DFT results

Calculations on a Br$_\text{S}$ center (site 1 of 4) in Ga$_{8}$TeSe$_{3}$S$_{4}$ (space group Pm, monoclinic) (1 out of 8) with r2SCAN+D3(BJ) yield a substitution energy E$_{sub}$ of 1.3 eV.
With HSE12s+SOC, we obtain for a neutral Sr interstitial in BaSrMg4 (space group F-43m) (24-atom cell) a DOS within ~0.4 eV of E$_{F}$ of 0.682 states/eV per atom.